Calculated properties

GdBrCl in P63mc by r2SCAN+rVV10 → volume 27.9 Å³/atom
Mn7O8(AsO4) in F-43m by DFT (r2SCAN) → magnetic moment 1.50 μB/atom